Simulation summary

Formula; Space group; Case; Functional; Remark; Result
Ba4SiI4; C2/m; -; DFT (PBEsol); -; calculated bandgap energy 0.3 eV
YLuFe₂CGe₂; No. 8; -; PET-OMat-S (machine-learned potential); -; formation energy -0.6 eV/atom
Ta₄AlGa; No. 65; -; DFT (r2SCAN); -; calculated bandgap energy 0.0 eV
Mg₂PbCl₆; No. 162; +3% isotropic strain within the (0001) plane; DFT (r2SCAN); -; calculated min. direct gap 4.605 eV
Na₂Hg₂CaBi₂; No. 166; +2% isotropic strain within the (0001) plane; MACE-MPA-0 (machine-learned potential); -; "E(ε) − E(0) 3.002 meV atom⁻¹; avg. in-plane stress (+ = tension) 0.787 GPa"
SrRh₂SiGe; No. 8; -; HISS; -; mean density of states in a window of roughly ±0.4 eV centred on EF 0.207 states/eV per atom
Sr₃NiO₄; No. 167; in the Ba₃NiO₄ lattice; hybrid DFT (HSE06); -; magnetic moment 0.2 μ_B/atom
FePt₂Zn; No. 47; parallel (FM) spin order; DFT (r2SCAN); -; "mean density of states in a window of roughly ±0.4 eV centred on EF 0.432 states/eV per atom; degree of spin polarisation around EF -49.62 %; maximum local spin moment 3.372 μB"
InGa₂Al₃Sb₆; No. 146; -; MS1; -; average electron effective mass 0.05 mₑ
AlB₄N₅; No. 119; -1.5% biaxial strain in (100), no Poisson relaxation; DFT (PBEsol); -; "E(ε) − E(0) 8.892 meV atom⁻¹; avg. in-plane stress (+ = tension) -14.44 GPa"
TaW2N3; R32; on the lattice of TaV2N3; DFT (LDA); -; mean density of states in a window of roughly ±0.2 eV centred on EF 0.394 states/eV per atom
TiNbGaC; No. 6; -; DFT (LDA); doubtful: it includes the strain energy of another functional's geometry; formation energy -0.7 eV/atom
MgCd₅S₃Te₃; No. 156; -; PET-OMAD-S (machine-learned potential); -; "isotropic shear modulus μ (Hill approximation) 11.20 GPa; Young's modulus E in the Hill approximation 31.11 GPa; second-order elastic constant C11 65.24 GPa; second-order elastic constant C12 39.46 GPa; second-order elastic constant C13 32.37 GPa; second-order elastic constant C33 80.59 GPa"
TaMoNiGa₅; No. 25; -; SevenNet-l3i5 (machine-learned potential); -; "isotropic shear modulus μ (Hill approximation) 37.42 GPa; Young's modulus E in the Hill approximation 103.9 GPa; isotropic Poisson ratio (VRH) 0.389; longitudinal sound velocity vl (polycrystalline) 4.647 km/s; polycrystalline transverse sound velocity 1.985 km/s; θD from elastic constants 271.1 K"
La₂Au₂CuPt₃; No. 8; +2.4% isotropic strain within the (001) plane; DFT (r2SCAN); -; cell volume per atom 21 Å³ per atom
TiMoTaSe₆; No. 156; -; rVV10; -; B0 43 GPa
Cs₂SnPbSe₆; No. 1; +2% isotropic strain within the (001) plane; DFT (r2SCAN); doubtful; average electron effective mass 0.61 mₑ
BaAuP; No. 119; in the SrAuP lattice; DFT (r2SCAN); -; B0 100 GPa
Sc₄BiSe₃; No. 47; -; hybrid DFT (HSE06); -; θD from elastic constants 319.6 K
CClN; No. 107; -; r2SCAN+D3(BJ); doubtful; average electron effective mass 1.25 mₑ
Co₂Pt; No. 63; -3.6% [100] uniaxial strain; hybrid DFT (HSE06); -; "mean density of states in a window of roughly ±0.2 eV centred on EF 0.318 states/eV per atom; degree of spin polarisation around EF -21.38 %; maximum local spin moment 2.220 μB"
Au₅In₂Sn₂; No. 164; -; DFT (LDA); doubtful: it relaxed to a cell whose proportions differ from the given one's by over 8%; cell volume per atom 20 Å³ per atom
DyAuPd4; F-43m; -; HISS; doubtful: the cell isn't fully relaxed; calculated bandgap energy 0.0 eV
Hf₄Mo; No. 166; -; PET-OMAD-S (machine-learned potential); -; cell volume per atom 20 Å³ per atom